DFT results

ZrS3 (P21/m), P on S's site, site 2e at 0.03 0.25 0.83 by r²SCAN+rVV10 with HSE06 band edges => emission width at 300 K (hole capture at charge -1) 0.30 eV